Crystal; Case; Theory; Remark; Result
interstitial C near the interface of SiO2 on the polar faces of 4H-SiC; 0.9 Å into the amorphous SiO2 from interface 2, the C face, (000-1), of 4H-SiC against SiO2, bonded to 2 O + 1 Si at charge +1, bonded to 2 O + 2 Si at charge -2; TASK; "one site in one model; includes a wider rearrangement of the stack; the defect moves or rebonds away from this site; its depth differs with its charge; the same calculation in HSE06 missed its lab check"; defect effective U parameter centered on charge state 0 3.38 eV
gas-phase reaction CrCl2 → CrCl + Cl; -; a collision-limit estimate on CCSD(T)//PBE0-D3(BJ); "not checked against measurements; a large T1 diagnostic"; "log10(k∞,max/s⁻¹) at 200 °C -26.9; log10(k∞,max/s⁻¹) at 300 °C -19.5; log10(k∞,max/s⁻¹) at 400 °C -14.2"
In-Ga-Zn oxide (amorphous, 2:2:1 metal atomic ratio); O atom (bonded to 3 In and 1 Zn at 1.97 to 2.30 Å), pristine structure from quench run 7; LAK on r2SCAN geometries; "such values missed their lab check; a learned potential made the glass"; ¹⁷O C_Q -2.50 MHz
amorphous ternary oxide containing indium and zinc in a mole ratio of 2 to 1; "O atom (of a hydroxyl; neighbours Zn at 2.14 Å (which has 5 O), In at 2.17 Å (6 O), In at 2.22 Å (6 O); H at 0.980 Å; 0.98 Å from the defect) at interstitial H (charge +1; as a hydroxyl; nearest metals In at 2.6 Å, In at 2.6 Å, Zn at 2.7 Å, Zn at 2.8 Å and Zn at 3.0 Å)"; HSE06 on r2SCAN geometries; "such values missed their lab check; a learned potential made the glass; includes a lasting rearrangement of the glass"; "¹⁷O C_Q -5.32 MHz; quadrupolar asymmetry 0.67"
single Ru adatom on the Ru_0.75Ir_0.25 surface alloy on Ru(0001) (alloyed in the top layer only); -; transition-state theory on r2SCAN+rVV10; "not checked against measurements; functionals disagree on its spin; the added element's arrangement is assumed"; "single-path hopping rate in the most favourable direction at 25 °C 1.6e+06 s⁻¹; single-path hopping rate in the most favourable direction at 100 °C 2.9e+07 s⁻¹; single-path hopping rate in the most favourable direction at 250 °C 7.4e+08 s⁻¹; single-path hopping rate in the most favourable direction at 400 °C 4.5e+09 s⁻¹"
Cl/Si0.5Ge0.5(100)-(2×1) (two Cl per dimer, one on each atom); reaction SiH3Me → SiH2Me* + H* (SiH3Me = methylsilane), supercell area 1.22 nm², p_gas = 10 Pa; transition-state theory on r2SCAN+rVV10; "this method missed its lab check on sticking probabilities; one random arrangement of the alloy; with estimated vibrations"; "log10(A / s⁻¹) for the reaction from the adsorbed state at 250 °C 11.0; log10 of the rate constant from the adsorbed state in s⁻¹ at 250 °C -6.3"
(001)-oriented polar orthorhombic Hf0.5Zr0.5O2 (space group Pca2_1) between short-circuited titanium-terminated TiN(111) electrodes; 8 cation planes thick, ordered alloy, at -1% biaxial strain, rock-salt TiN strained to fit the film, abrupt single-domain model, polarization counted from cubic fluorite; spin-polarized r2SCAN+rVV10 on geometries relaxed without spin; the same calculation in HSE06 missed its lab check; "Φn (P pointing away from the interface) 1.00 eV; conduction-band offset from the electrode Fermi level (P toward the interface) 0.90 eV; φBp at the interface where P points from the electrode into the film 3.65 eV; φBp at the interface where P points from the film into the electrode 3.75 eV"
α-Al2O3; P_Al, orientationally averaged, 1×10²⁰ cm⁻³ defects in the -2 charge state, P displaced from the lattice site on relaxation, without phonon–carrier scattering; r2SCAN + T-matrix and Boltzmann transport; "this method missed its lab check on dopants that give free carriers; the defect's scattering is probably a little low"; "suppression of the phonon thermal conductivity at room temperature 32 %; additional thermal resistivity at room temperature 12 m K/kW"
(001)-oriented polar orthorhombic Hf0.5Zr0.5O2 (space group Pca2_1) between short-circuited oxygen-terminated IrO2(100) electrodes; 8 cation planes thick, ordered alloy, rutile IrO2 strained to fit the film, abrupt single-domain model, polarization counted from cubic fluorite, polarized from bottom to top, with one O moved from the film's outermost layer into the electrode at the bottom interface, one per 79 Å², neutral cell, planes counted from the interface that the polarization points away from; r2SCAN+rVV10; "not checked against measurements; the defect is spread over several sites; the film became distorted at an interface"; "N(EF) in cation plane 7 0.0028 per eV per cation; N(EF) in cation plane 8 0.047 per eV per cation"
amorphous HfO2 surface bearing 6.7 OH groups per nm²; "reaction Hf(NMe2)4 → HfC8H24N4(H)* (in which the surface's O-H bond parts, with what it took from the surface in brackets; Hf(NMe2)4 = tetrakis(dimethylamido)hafnium) at a full inhibitor layer of pivalic acid (bound by tBuCOOH + OH* → C5H9O2* + H2O; 3.3 per nm²), surface cell area 1.19 nm²"; ωB97M-V//r2SCAN+rVV10; "not checked against measurements; an unconfirmed saddle; one patch of a glass that a learned potential made"; "apparent activation energy relative to the separated reactants 0.88 eV; Ea from the adsorbed state 1.60 eV; ΔE‡ shift of the TS level by the inhibitor (inhibited − uninhibited, best site on each) 3.52 eV"
neutral Ca atom interacting with a neutral Tc atom in vacuum; lowest state found, impact parameter b = 0, vs. Ecm; scalar-relativistic PBE0; not checked against measurements; "distance of closest approach at 1000 eV 0.573 Å; distance of closest approach at 3000 eV 0.3928 Å"
the gas-phase reaction As(nPr)3 → AsH(nPr)2 + propene; -; ωB97M(2)//PBE0-D3(BJ); not checked against measurements; single-step barrier height in enthalpy at 298 K 278.0 kJ/mol
Sc:Hf0.5Zr0.5O2, tetragonal P42/nmc, 6.25% cation-site substitution with 1.56% compensating and 1.56% additional uncompensated O-site vacancies; fully relaxed, single Hf15Zr15Sc2O62 SQS; LDA; not checked against measurements; theoretical Eg (counting any defect levels) 1.13 eV
short-circuited Ru(0001)/Hf0.5Zr0.5O2(111)/Ru(0001) capacitor with a polar Pca2_1 film; 6 cation planes thick, ordered alloy, hcp Ru strained to fit the film, abrupt single-domain model, polarization counted from cubic fluorite, with 1/2 O added and 1/2 H added for each outermost cation at its top interface, polarized toward the top interface, at the interface that the polarization points toward; r2SCAN+rVV10; "not checked against measurements; the film became distorted at an interface; the film reconstructed here"; "number of contacts per unit area between film Hf and electrode Ru atoms 13.3 per nm²; shortest contact distance between film Hf and electrode Ru atoms 3.19 Å; mean contact distance between the film's hafnium and the electrode's ruthenium atoms 3.56 Å; number of contacts per unit area between film Zr and electrode Ru atoms 11.0 per nm²; shortest contact distance between film Zr and electrode Ru atoms 3.40 Å; mean contact distance between the film's zirconium and the electrode's ruthenium atoms 3.52 Å"
Sn substitutional at the Mo site of freestanding single-layer 2H-MoS2; -; r2SCAN+rVV10; such values missed their lab check; "(-2/-1) level relative to the valence band maximum 1.86 eV; (-2/-1) level's depth below the conduction band minimum -0.09 eV; charge-state transition energy E(-1/-2) on the absolute vacuum scale -4.30 eV"
zinc blende SiC; Ru_Si; HSE06; less sure for a partly filled d or f shell; "(0/+1) level relative to the valence band maximum 0.81 eV; donor ionization energy (0/+1) 1.42 eV"